DFT results

compound; symmetry; system; method; remark; result
CoSi2; Fm-3m; dissolved Mg, rich limits set by the pure elements or spontaneous vacancies, ignoring other compounds; PBEsol on r2SCAN geometries; "the same calculation in r2SCAN missed its lab check; this route is in doubt"; "activation energy for Si-vacancy-mediated diffusion at equilibrium under Co-rich conditions, referenced to the most stable site 3.17 eV; equilibrium activation energy Q for diffusion via Si vacancies in the Si-rich limit, measured from its lowest-energy site 4.34 eV"
MoSi2; I4/mmm; Sn solute, rich conditions defined by equilibrium with the elemental solids or by vacancy formation energies falling to zero, other intermetallic or compound phases disregarded; RPBE on r2SCAN geometries; "the same calculation in r2SCAN missed its lab check; may not be converged with the cell's size; this route is in doubt"; "activation energy for Si-vacancy-mediated diffusion at equilibrium under Mo-rich conditions, referenced to the most stable site 1.74 eV; equilibrium activation energy Q for diffusion via Si vacancies in the Si-rich limit, measured from its lowest-energy site 2.43 eV"
NiSi; Pnma; Sn solute, rich conditions defined by equilibrium with the elemental solids or by vacancy formation energies falling to zero, other intermetallic or compound phases disregarded; RPBE on r2SCAN geometries; "the same calculation in r2SCAN missed its lab check; this route is in doubt"; "activation energy for Si-vacancy-mediated diffusion at equilibrium under Ni-rich conditions, referenced to the most stable site 1.62 eV; equilibrium activation energy Q for diffusion via Si vacancies in the Si-rich limit, measured from its lowest-energy site 2.55 eV"
TaSi2; P6_222; Au solute, rich conditions defined by equilibrium with the elemental solids or by vacancy formation energies falling to zero, other intermetallic or compound phases disregarded; optB86b-vdW on r2SCAN geometries; the same calculation in r2SCAN missed its lab check; "activation energy for Si-vacancy-mediated diffusion at equilibrium under Ta-rich conditions, referenced to the most stable site 2.10 eV; equilibrium activation energy Q for diffusion via Si vacancies in the Si-rich limit, measured from its lowest-energy site 2.78 eV"
WSi2; I4/mmm; Na solute, rich conditions defined by equilibrium with the elemental solids or by vacancy formation energies falling to zero, other intermetallic or compound phases disregarded; PBEsol on r2SCAN geometries; "the same calculation in r2SCAN missed its lab check; may not be converged with the cell's size; this route is in doubt"; "activation energy for Si-vacancy-mediated diffusion at equilibrium under W-rich conditions, referenced to the most stable site 2.60 eV; equilibrium activation energy Q for diffusion via Si vacancies in the Si-rich limit, measured from its lowest-energy site 3.99 eV"
TiSi2; Fddd; Pd solute, rich conditions defined by equilibrium with the elemental solids or by vacancy formation energies falling to zero, other intermetallic or compound phases disregarded; RPBE on r2SCAN geometries; "the same calculation in r2SCAN missed its lab check; this route is in doubt"; "activation energy for Si-vacancy-mediated diffusion at equilibrium under Ti-rich conditions, referenced to the most stable site 1.93 eV; equilibrium activation energy Q for diffusion via Si vacancies in the Si-rich limit, measured from its lowest-energy site 3.79 eV"